Relaxed structures from a DFT study of Ge at the coincidence interface of Mo(110) with Ta-terminated WC-type TaN(0001)

They can include metastable forms and reference structures, such as a clean host or a free molecule. Learned potentials proposed many of the starting structures, and made any amorphous part.

A slab (GeMo90N42Ta56), relaxed in r2SCAN with the first 43 atoms held:
189
Lattice="0 7.7175 0 -13.6428 0 0 0 0 35.09" pbc="T T F"
N -2.921 0.584 13.675
N -5.828 1.098 13.682
N -8.746 1.564 13.696
N -11.68 2.104 13.707
N -0.978 2.755 13.675
N -3.889 3.339 13.678
N -6.8 3.826 13.684
N -9.723 4.302 13.704
N -12.662 4.89 13.697
N -1.952 5.534 13.675
N -4.857 6.083 13.681
N -7.773 6.551 13.688
N -10.701 7.053 13.709
N 0 7.683 13.682
Ta -1.297 1.133 15.141
Ta -12.984 3.204 15.148
Ta -2.275 3.939 15.149
Ta -0.32 6.031 15.143
Ta -11.999 0.39 15.154
Ta -4.219 1.757 15.163
Ta -7.124 2.152 15.162
Ta -10.029 2.562 15.171
Ta -5.192 4.478 15.163
Ta -8.088 4.849 15.164
Ta -11.01 5.319 15.166
Ta -3.247 6.723 15.158
Ta -6.16 7.177 15.162
Ta -9.056 7.554 15.168
Mo -5.319 0.777 17.499
Mo -13.533 0.854 17.535
Mo -8.064 0.914 17.482
Mo -10.793 0.975 17.549
Mo -6.231 3.389 17.485
Mo -0.805 3.413 17.541
Mo -8.98 3.528 17.492
Mo -4.416 5.9 17.528
Mo -7.147 6.01 17.481
Mo -9.89 6.125 17.516
Mo -2.626 0.784 17.587
Mo -3.522 3.332 17.566
Mo -11.696 3.512 17.573
Mo -12.614 6.034 17.56
Mo -1.721 5.962 17.573
Ge -1.629 7.084 4.468
Ta -11.982 0.518 6.51
Ta -1.286 1.098 6.484
Ta -4.223 1.633 6.507
Ta -7.135 2.173 6.504
Ta -10.049 2.717 6.508
Ta -12.968 3.278 6.51
Ta -2.254 3.826 6.507
Ta -5.205 4.377 6.506
Ta -8.108 4.925 6.505
Ta -11.014 5.461 6.509
Ta -0.279 6.003 6.489
Ta -3.284 6.572 6.487
Ta -6.177 7.128 6.506
Ta -9.082 7.684 6.506
N -2.917 0.524 7.955
N -5.838 1.075 7.969
N -8.758 1.615 7.978
N -11.676 2.162 7.974
N -0.962 2.736 7.962
N -3.889 3.275 7.964
N -6.811 3.824 7.976
N -9.73 4.37 7.979
N -12.639 4.912 7.973
N -1.939 5.479 7.953
N -4.88 6.029 7.968
N -7.785 6.578 7.975
N -10.702 7.127 7.976
N -13.623 7.683 7.955
Ta -12.005 0.505 9.383
Ta -1.288 1.069 9.371
Ta -4.214 1.625 9.379
Ta -7.138 2.167 9.385
Ta -10.057 2.707 9.389
Ta -12.98 3.264 9.384
Ta -2.264 3.829 9.377
Ta -5.189 4.378 9.382
Ta -8.111 4.918 9.386
Ta -11.03 5.465 9.388
Ta -0.312 6.027 9.373
Ta -3.239 6.587 9.371
Ta -6.165 7.133 9.383
Ta -9.084 7.671 9.387
N -2.912 0.532 10.814
N -5.835 1.074 10.824
N -8.758 1.602 10.833
N -11.682 2.153 10.83
N -0.964 2.728 10.817
N -3.887 3.289 10.819
N -6.809 3.822 10.827
N -9.733 4.354 10.834
N -12.657 4.917 10.825
N -1.939 5.493 10.814
N -4.861 6.043 10.819
N -7.783 6.57 10.829
N -10.707 7.111 10.833
N -13.633 7.68 10.819
Ta -12.009 0.488 12.272
Ta -1.293 1.083 12.26
Ta -4.214 1.648 12.265
Ta -7.134 2.166 12.271
Ta -10.059 2.683 12.279
Ta -12.984 3.258 12.27
Ta -2.267 3.85 12.262
Ta -5.187 4.398 12.268
Ta -8.109 4.907 12.274
Ta -11.035 5.44 12.277
Ta -0.317 6.03 12.263
Ta -3.241 6.611 12.262
Ta -6.16 7.142 12.269
Ta -9.084 7.651 12.277
Mo -4.435 2.128 19.746
Mo -9.878 2.176 19.734
Mo -7.157 2.155 19.708
Mo -10.791 4.75 19.747
Mo -8.063 4.738 19.711
Mo -5.344 4.707 19.73
Mo -8.97 7.318 19.721
Mo -6.25 7.289 19.715
Mo -1.695 2.132 19.784
Mo -12.62 2.168 19.78
Mo -13.528 4.728 19.797
Mo -2.607 4.698 19.769
Mo -11.707 7.32 19.761
Mo -3.523 7.27 19.759
Mo -0.789 7.288 19.797
Mo -13.521 0.867 21.991
Mo -10.789 0.876 21.974
Mo -8.068 0.872 21.954
Mo -5.346 0.859 21.962
Mo -2.619 0.862 21.989
Mo -11.696 3.444 21.983
Mo -8.975 3.448 21.959
Mo -6.254 3.436 21.956
Mo -3.528 3.43 21.98
Mo -0.794 3.439 21.992
Mo -12.606 6.014 21.988
Mo -9.882 6.022 21.966
Mo -7.161 6.013 21.953
Mo -4.437 6.001 21.97
Mo -1.708 6.011 21.993
Mo -12.612 2.155 24.213
Mo -9.882 2.155 24.203
Mo -7.157 2.157 24.198
Mo -4.433 2.157 24.204
Mo -1.701 2.155 24.214
Mo -13.522 4.727 24.214
Mo -10.792 4.728 24.208
Mo -8.064 4.729 24.197
Mo -5.342 4.73 24.2
Mo -2.612 4.728 24.213
Mo -11.702 7.3 24.212
Mo -8.973 7.301 24.199
Mo -6.25 7.302 24.198
Mo -3.523 7.301 24.209
Mo -0.79 7.3 24.214
Mo -10.79 0.869 26.447
Mo -8.065 0.87 26.44
Mo -5.342 0.869 26.442
Mo -2.614 0.87 26.449
Mo -11.7 3.442 26.449
Mo -8.973 3.442 26.442
Mo -6.25 3.442 26.44
Mo -3.524 3.442 26.447
Mo -9.881 6.014 26.444
Mo -7.158 6.015 26.439
Mo -4.433 6.014 26.445
Mo -13.523 0.869 26.452
Mo -0.791 3.442 26.452
Mo -12.611 6.014 26.451
Mo -1.703 6.015 26.451
Mo -12.613 2.154 28.574
Mo -9.881 2.152 28.572
Mo -7.157 2.156 28.57
Mo -4.43 2.161 28.573
Mo -1.701 2.16 28.574
Mo -13.524 4.728 28.574
Mo -10.791 4.725 28.573
Mo -8.065 4.727 28.57
Mo -5.339 4.733 28.571
Mo -2.611 4.734 28.574
Mo -11.702 7.297 28.573
Mo -8.973 7.298 28.571
Mo -6.248 7.304 28.57
Mo -3.521 7.306 28.574
Mo -0.791 7.303 28.575

A slab (GeMo90N42Ta56), relaxed in r2SCAN with the first 43 atoms held:
189
Lattice="0 7.7175 0 -13.6428 0 0 0 0 35.09" pbc="T T F"
N -2.921 0.584 13.675
N -5.828 1.098 13.682
N -8.746 1.564 13.696
N -11.68 2.104 13.707
N -0.978 2.755 13.675
N -3.889 3.339 13.678
N -6.8 3.826 13.684
N -9.723 4.302 13.704
N -12.662 4.89 13.697
N -1.952 5.534 13.675
N -4.857 6.083 13.681
N -7.773 6.551 13.688
N -10.701 7.053 13.709
N 0 7.683 13.682
Ta -1.297 1.133 15.141
Ta -12.984 3.204 15.148
Ta -2.275 3.939 15.149
Ta -0.32 6.031 15.143
Ta -11.999 0.39 15.154
Ta -4.219 1.757 15.163
Ta -7.124 2.152 15.162
Ta -10.029 2.562 15.171
Ta -5.192 4.478 15.163
Ta -8.088 4.849 15.164
Ta -11.01 5.319 15.166
Ta -3.247 6.723 15.158
Ta -6.16 7.177 15.162
Ta -9.056 7.554 15.168
Mo -5.319 0.777 17.499
Mo -13.533 0.854 17.535
Mo -8.064 0.914 17.482
Mo -10.793 0.975 17.549
Mo -6.231 3.389 17.485
Mo -0.805 3.413 17.541
Mo -8.98 3.528 17.492
Mo -4.416 5.9 17.528
Mo -7.147 6.01 17.481
Mo -9.89 6.125 17.516
Mo -2.626 0.784 17.587
Mo -3.522 3.332 17.566
Mo -11.696 3.512 17.573
Mo -12.614 6.034 17.56
Mo -1.721 5.962 17.573
Ge -13.621 7.713 4.487
Ta -11.966 0.511 6.493
Ta -1.314 1.08 6.492
Ta -4.225 1.638 6.506
Ta -7.13 2.183 6.506
Ta -10.039 2.73 6.513
Ta -12.991 3.231 6.497
Ta -2.277 3.821 6.515
Ta -5.183 4.394 6.504
Ta -8.111 4.933 6.505
Ta -11.047 5.474 6.498
Ta -0.31 5.987 6.481
Ta -3.224 6.591 6.492
Ta -6.152 7.137 6.501
Ta -9.064 7.69 6.509
N -13.629 7.675 7.947
N -2.924 0.522 7.976
N -5.836 1.076 7.974
N -8.753 1.618 7.978
N -11.675 2.168 7.98
N -0.964 2.727 7.981
N -3.891 3.283 7.976
N -6.81 3.831 7.973
N -9.734 4.373 7.971
N -12.65 4.906 7.97
N -1.947 5.475 7.975
N -4.856 6.039 7.966
N -7.781 6.583 7.975
N -10.694 7.119 7.981
Ta -12.004 0.504 9.377
Ta -1.289 1.067 9.373
Ta -4.215 1.626 9.382
Ta -7.136 2.169 9.384
Ta -10.058 2.709 9.388
Ta -12.98 3.264 9.38
Ta -2.265 3.828 9.383
Ta -5.189 4.382 9.38
Ta -8.11 4.921 9.383
Ta -11.031 5.463 9.382
Ta -0.313 6.023 9.37
Ta -3.239 6.587 9.376
Ta -6.161 7.134 9.38
Ta -9.083 7.672 9.387
N -2.914 0.534 10.82
N -5.836 1.075 10.825
N -8.757 1.603 10.834
N -11.682 2.151 10.83
N -0.964 2.726 10.822
N -3.889 3.291 10.823
N -6.809 3.824 10.827
N -9.733 4.356 10.833
N -12.658 4.915 10.825
N -1.938 5.492 10.82
N -4.861 6.044 10.822
N -7.782 6.571 10.829
N -10.707 7.11 10.832
N -13.632 7.679 10.818
Ta -12.009 0.487 12.27
Ta -1.292 1.083 12.26
Ta -4.214 1.649 12.266
Ta -7.134 2.166 12.271
Ta -10.059 2.683 12.277
Ta -12.984 3.258 12.268
Ta -2.267 3.85 12.263
Ta -5.188 4.398 12.268
Ta -8.109 4.907 12.273
Ta -11.035 5.44 12.275
Ta -0.317 6.03 12.262
Ta -3.241 6.611 12.264
Ta -6.16 7.142 12.269
Ta -9.084 7.651 12.276
Mo -4.435 2.128 19.747
Mo -9.878 2.175 19.734
Mo -7.157 2.154 19.708
Mo -10.791 4.749 19.747
Mo -8.063 4.738 19.711
Mo -5.344 4.707 19.73
Mo -8.97 7.317 19.721
Mo -6.25 7.288 19.715
Mo -1.695 2.131 19.784
Mo -12.62 2.167 19.781
Mo -13.528 4.728 19.797
Mo -2.607 4.698 19.769
Mo -11.707 7.32 19.761
Mo -3.523 7.269 19.759
Mo -0.789 7.288 19.798
Mo -13.521 0.866 21.991
Mo -10.789 0.875 21.974
Mo -8.068 0.871 21.955
Mo -5.346 0.858 21.962
Mo -2.619 0.861 21.989
Mo -11.696 3.443 21.983
Mo -8.975 3.447 21.959
Mo -6.254 3.435 21.956
Mo -3.528 3.429 21.981
Mo -0.794 3.438 21.993
Mo -12.607 6.012 21.989
Mo -9.882 6.021 21.966
Mo -7.162 6.012 21.953
Mo -4.437 6 21.971
Mo -1.708 6.01 21.993
Mo -12.612 2.153 24.213
Mo -9.882 2.154 24.203
Mo -7.158 2.155 24.198
Mo -4.434 2.156 24.204
Mo -1.701 2.154 24.215
Mo -13.522 4.726 24.214
Mo -10.792 4.726 24.208
Mo -8.065 4.728 24.198
Mo -5.343 4.728 24.2
Mo -2.613 4.726 24.213
Mo -11.702 7.299 24.212
Mo -8.973 7.3 24.199
Mo -6.251 7.3 24.199
Mo -3.524 7.3 24.209
Mo -0.79 7.298 24.215
Mo -10.79 0.867 26.447
Mo -8.066 0.868 26.441
Mo -5.342 0.867 26.443
Mo -2.615 0.868 26.449
Mo -11.701 3.44 26.45
Mo -8.974 3.441 26.442
Mo -6.25 3.44 26.441
Mo -3.525 3.44 26.447
Mo -9.882 6.012 26.445
Mo -7.158 6.013 26.44
Mo -4.434 6.012 26.445
Mo -13.523 0.867 26.452
Mo -0.792 3.44 26.452
Mo -12.612 6.012 26.452
Mo -1.704 6.013 26.451
Mo -12.613 2.152 28.574
Mo -9.882 2.15 28.572
Mo -7.157 2.154 28.57
Mo -4.431 2.159 28.573
Mo -1.701 2.158 28.575
Mo -13.524 4.726 28.574
Mo -10.792 4.722 28.573
Mo -8.066 4.725 28.57
Mo -5.34 4.731 28.571
Mo -2.611 4.731 28.574
Mo -11.702 7.295 28.573
Mo -8.974 7.296 28.571
Mo -6.249 7.302 28.57
Mo -3.521 7.304 28.574
Mo -0.791 7.301 28.575

A slab (GeMo89N42Ta56), relaxed in r2SCAN with the first 43 atoms held:
188
Lattice="0 7.7175 0 -13.6428 0 0 0 0 35.09" pbc="T T F"
N -2.921 0.584 13.675
N -5.828 1.098 13.682
N -8.746 1.564 13.696
N -11.68 2.104 13.707
N -0.978 2.755 13.675
N -3.889 3.339 13.678
N -6.8 3.826 13.684
N -9.723 4.302 13.704
N -12.662 4.89 13.697
N -1.952 5.534 13.675
N -4.857 6.083 13.681
N -7.773 6.551 13.688
N -10.701 7.053 13.709
N 0 7.683 13.682
Ta -1.297 1.133 15.141
Ta -12.984 3.204 15.148
Ta -2.275 3.939 15.149
Ta -0.32 6.031 15.143
Ta -11.999 0.39 15.154
Ta -4.219 1.757 15.163
Ta -7.124 2.152 15.162
Ta -10.029 2.562 15.171
Ta -5.192 4.478 15.163
Ta -8.088 4.849 15.164
Ta -11.01 5.319 15.166
Ta -3.247 6.723 15.158
Ta -6.16 7.177 15.162
Ta -9.056 7.554 15.168
Mo -5.319 0.777 17.499
Mo -13.533 0.854 17.535
Mo -8.064 0.914 17.482
Mo -10.793 0.975 17.549
Mo -6.231 3.389 17.485
Mo -0.805 3.413 17.541
Mo -8.98 3.528 17.492
Mo -4.416 5.9 17.528
Mo -7.147 6.01 17.481
Mo -9.89 6.125 17.516
Mo -2.626 0.784 17.587
Mo -3.522 3.332 17.566
Mo -11.696 3.512 17.573
Mo -12.614 6.034 17.56
Mo -1.721 5.962 17.573
Ta -12.003 0.514 6.506
Ta -1.284 1.071 6.501
Ta -4.21 1.624 6.5
Ta -7.134 2.17 6.505
Ta -10.056 2.718 6.508
Ta -12.978 3.272 6.504
Ta -2.26 3.829 6.5
Ta -5.185 4.379 6.502
Ta -8.108 4.925 6.506
Ta -11.03 5.474 6.507
Ta -0.309 6.03 6.503
Ta -3.235 6.586 6.5
Ta -6.16 7.134 6.503
Ta -9.082 7.68 6.507
N -2.911 0.523 7.968
N -5.835 1.071 7.971
N -8.758 1.614 7.976
N -11.68 2.165 7.975
N -0.961 2.725 7.97
N -3.886 3.28 7.968
N -6.809 3.824 7.972
N -9.732 4.368 7.977
N -12.655 4.924 7.974
N -1.936 5.484 7.968
N -4.86 6.035 7.969
N -7.784 6.577 7.974
N -10.706 7.125 7.976
N -13.629 7.683 7.971
Ta -12.007 0.506 9.383
Ta -1.288 1.07 9.376
Ta -4.213 1.625 9.376
Ta -7.136 2.166 9.381
Ta -10.059 2.708 9.386
Ta -12.982 3.266 9.381
Ta -2.263 3.829 9.376
Ta -5.187 4.379 9.378
Ta -8.111 4.918 9.383
Ta -11.033 5.465 9.385
Ta -0.314 6.027 9.379
Ta -3.238 6.587 9.376
Ta -6.162 7.132 9.379
Ta -9.085 7.671 9.385
N -2.913 0.534 10.819
N -5.835 1.074 10.823
N -8.758 1.602 10.832
N -11.682 2.153 10.831
N -0.964 2.729 10.821
N -3.887 3.29 10.819
N -6.809 3.822 10.825
N -9.733 4.354 10.833
N -12.657 4.916 10.827
N -1.939 5.491 10.819
N -4.861 6.042 10.821
N -7.783 6.57 10.829
N -10.707 7.11 10.833
N -13.632 7.681 10.823
Ta -12.009 0.488 12.272
Ta -1.292 1.083 12.262
Ta -4.215 1.648 12.265
Ta -7.134 2.166 12.27
Ta -10.059 2.683 12.277
Ta -12.984 3.258 12.269
Ta -2.267 3.85 12.262
Ta -5.188 4.398 12.267
Ta -8.109 4.906 12.272
Ta -11.034 5.44 12.276
Ta -0.317 6.03 12.265
Ta -3.241 6.611 12.264
Ta -6.161 7.142 12.268
Ta -9.084 7.651 12.275
Mo -4.439 2.128 19.743
Mo -9.88 2.172 19.737
Mo -7.158 2.154 19.709
Mo -10.791 4.748 19.747
Mo -8.066 4.737 19.714
Mo -5.343 4.707 19.732
Mo -8.969 7.315 19.718
Mo -6.251 7.288 19.715
Mo -1.695 2.13 19.785
Mo -12.622 2.167 19.778
Mo -13.529 4.727 19.797
Mo -2.609 4.697 19.77
Mo -11.708 7.319 19.763
Mo -3.523 7.27 19.761
Mo -0.788 7.286 19.795
Mo -13.523 0.864 21.995
Mo -10.786 0.875 21.968
Mo -8.07 0.869 21.956
Mo -5.348 0.857 21.963
Mo -2.627 0.856 21.982
Mo -11.697 3.441 21.982
Mo -8.973 3.446 21.96
Mo -6.256 3.433 21.957
Mo -3.528 3.426 21.983
Mo -0.795 3.437 21.993
Mo -12.609 6.01 21.99
Mo -9.885 6.02 21.97
Mo -7.163 6.011 21.955
Mo -4.441 5.998 21.971
Mo -1.711 6.008 21.992
Mo -12.611 2.145 24.208
Mo -9.893 2.148 24.211
Mo -7.159 2.153 24.198
Mo -4.435 2.157 24.206
Mo -1.702 2.157 24.215
Mo -13.525 4.724 24.199
Mo -10.792 4.721 24.204
Mo -8.068 4.723 24.2
Mo -5.344 4.728 24.202
Mo -2.617 4.728 24.208
Mo -11.706 7.291 24.212
Mo -8.977 7.294 24.201
Mo -6.254 7.298 24.2
Mo -3.517 7.301 24.217
Mo -0.796 7.303 24.209
Mo -10.801 0.849 26.449
Mo -13.526 0.865 26.45
Mo -8.071 0.864 26.44
Mo -5.342 0.866 26.442
Mo -8.978 3.429 26.437
Mo -6.254 3.442 26.446
Mo -3.527 3.445 26.447
Mo -0.8 3.429 26.419
Mo -12.61 6.018 26.419
Mo -9.885 6.003 26.445
Mo -7.161 6.005 26.445
Mo -4.436 6.019 26.439
Mo -2.61 0.881 26.451
Mo -11.728 3.446 26.453
Mo -1.681 6.002 26.455
Mo -10.776 4.674 28.548
Mo -2.634 4.775 28.548
Mo -12.586 2.135 28.556
Mo -9.895 2.101 28.568
Mo -7.167 2.162 28.566
Mo -4.421 2.167 28.573
Mo -1.662 2.198 28.581
Mo -8.08 4.717 28.578
Mo -5.332 4.734 28.579
Mo -11.747 7.251 28.579
Mo -8.99 7.283 28.572
Mo -6.245 7.289 28.566
Mo -3.514 7.349 28.57
Mo -0.826 7.314 28.558
Ge -13.526 4.725 28.769

A slab (GeMo89N42Ta56), relaxed in r2SCAN with the first 43 atoms held:
188
Lattice="0 7.7175 0 -13.6428 0 0 0 0 35.09" pbc="T T F"
N -2.921 0.584 13.675
N -5.828 1.098 13.682
N -8.746 1.564 13.696
N -11.68 2.104 13.707
N -0.978 2.755 13.675
N -3.889 3.339 13.678
N -6.8 3.826 13.684
N -9.723 4.302 13.704
N -12.662 4.89 13.697
N -1.952 5.534 13.675
N -4.857 6.083 13.681
N -7.773 6.551 13.688
N -10.701 7.053 13.709
N 0 7.683 13.682
Ta -1.297 1.133 15.141
Ta -12.984 3.204 15.148
Ta -2.275 3.939 15.149
Ta -0.32 6.031 15.143
Ta -11.999 0.39 15.154
Ta -4.219 1.757 15.163
Ta -7.124 2.152 15.162
Ta -10.029 2.562 15.171
Ta -5.192 4.478 15.163
Ta -8.088 4.849 15.164
Ta -11.01 5.319 15.166
Ta -3.247 6.723 15.158
Ta -6.16 7.177 15.162
Ta -9.056 7.554 15.168
Mo -5.319 0.777 17.499
Mo -13.533 0.854 17.535
Mo -8.064 0.914 17.482
Mo -10.793 0.975 17.549
Mo -6.231 3.389 17.485
Mo -0.805 3.413 17.541
Mo -8.98 3.528 17.492
Mo -4.416 5.9 17.528
Mo -7.147 6.01 17.481
Mo -9.89 6.125 17.516
Mo -2.626 0.784 17.587
Mo -3.522 3.332 17.566
Mo -11.696 3.512 17.573
Mo -12.614 6.034 17.56
Mo -1.721 5.962 17.573
Ge -12.345 6.529 4.47
Ta -12.005 0.542 6.489
Ta -1.298 1.08 6.508
Ta -4.211 1.626 6.5
Ta -7.127 2.17 6.505
Ta -10.046 2.724 6.513
Ta -12.972 3.27 6.511
Ta -2.28 3.827 6.505
Ta -5.185 4.379 6.501
Ta -8.093 4.911 6.507
Ta -11 5.447 6.493
Ta -0.357 6.018 6.49
Ta -3.252 6.579 6.503
Ta -6.16 7.138 6.501
Ta -9.06 7.683 6.51
N -2.915 0.527 7.966
N -5.835 1.072 7.973
N -8.754 1.611 7.974
N -11.681 2.176 7.967
N -0.965 2.721 7.965
N -3.887 3.28 7.972
N -6.807 3.825 7.975
N -9.716 4.357 7.976
N -12.657 4.92 7.959
N -1.955 5.478 7.967
N -4.861 6.035 7.97
N -7.779 6.58 7.974
N -10.7 7.125 7.96
N -13.635 7.684 7.959
Ta -12.007 0.505 9.378
Ta -1.29 1.069 9.379
Ta -4.215 1.626 9.38
Ta -7.134 2.165 9.384
Ta -10.057 2.707 9.389
Ta -12.983 3.266 9.382
Ta -2.265 3.828 9.38
Ta -5.188 4.379 9.381
Ta -8.108 4.918 9.386
Ta -11.031 5.466 9.38
Ta -0.315 6.027 9.374
Ta -3.241 6.588 9.379
Ta -6.161 7.132 9.382
Ta -9.083 7.67 9.385
N -2.914 0.534 10.819
N -5.835 1.074 10.825
N -8.758 1.601 10.831
N -11.683 2.152 10.828
N -0.964 2.728 10.82
N -3.888 3.29 10.82
N -6.808 3.822 10.827
N -9.733 4.355 10.831
N -12.657 4.918 10.822
N -1.939 5.492 10.818
N -4.861 6.042 10.822
N -7.783 6.57 10.829
N -10.709 7.11 10.828
N -13.631 7.68 10.819
Ta -12.009 0.488 12.271
Ta -1.292 1.083 12.262
Ta -4.215 1.648 12.267
Ta -7.134 2.166 12.271
Ta -10.059 2.683 12.278
Ta -12.984 3.258 12.269
Ta -2.267 3.85 12.263
Ta -5.187 4.398 12.268
Ta -8.109 4.907 12.273
Ta -11.035 5.44 12.274
Ta -0.317 6.03 12.264
Ta -3.241 6.611 12.265
Ta -6.161 7.142 12.269
Ta -9.084 7.651 12.275
Mo -4.435 2.129 19.744
Mo -9.88 2.175 19.737
Mo -7.158 2.156 19.707
Mo -10.791 4.75 19.748
Mo -8.065 4.739 19.712
Mo -5.341 4.709 19.73
Mo -8.97 7.318 19.719
Mo -6.248 7.289 19.713
Mo -1.693 2.132 19.785
Mo -12.622 2.168 19.78
Mo -13.527 4.729 19.798
Mo -2.607 4.699 19.77
Mo -11.708 7.321 19.763
Mo -3.52 7.272 19.761
Mo -0.786 7.288 19.797
Mo -8.067 0.872 21.95
Mo -13.521 0.868 21.998
Mo -10.789 0.878 21.969
Mo -5.347 0.86 21.957
Mo -2.62 0.86 21.983
Mo -11.7 3.448 21.981
Mo -8.975 3.449 21.959
Mo -6.253 3.436 21.953
Mo -3.523 3.427 21.982
Mo -0.792 3.441 21.997
Mo -12.609 6.013 21.993
Mo -9.887 6.027 21.968
Mo -7.163 6.014 21.951
Mo -4.436 6.001 21.97
Mo -1.704 6.009 21.991
Mo -12.609 2.155 24.213
Mo -9.887 2.154 24.194
Mo -7.157 2.158 24.189
Mo -4.432 2.158 24.202
Mo -1.694 2.167 24.225
Mo -13.522 4.728 24.223
Mo -10.79 4.728 24.208
Mo -8.065 4.73 24.19
Mo -5.342 4.73 24.193
Mo -2.614 4.729 24.212
Mo -11.708 7.29 24.222
Mo -8.974 7.302 24.197
Mo -6.251 7.302 24.19
Mo -3.518 7.304 24.201
Mo -0.794 7.302 24.215
Mo -13.523 0.87 26.449
Mo -10.794 0.865 26.439
Mo -8.063 0.874 26.43
Mo -5.344 0.867 26.432
Mo -2.611 0.876 26.441
Mo -8.973 3.435 26.42
Mo -6.251 3.448 26.439
Mo -3.523 3.445 26.448
Mo -9.882 6.013 26.445
Mo -7.157 6.01 26.438
Mo -4.434 6.023 26.422
Mo -0.787 3.443 26.458
Mo -11.72 3.46 26.45
Mo -12.617 6.015 26.458
Mo -1.683 5.998 26.452
Mo -12.589 2.126 28.534
Mo -1.7 2.099 28.533
Mo -10.714 4.721 28.542
Mo -2.689 4.741 28.544
Mo -0.816 7.334 28.537
Mo -11.702 7.361 28.532
Mo -4.444 2.128 28.557
Mo -9.883 2.167 28.56
Mo -7.165 2.191 28.559
Mo -8.101 4.736 28.569
Mo -5.304 4.725 28.569
Mo -8.96 7.333 28.556
Mo -6.241 7.271 28.559
Mo -3.519 7.294 28.561
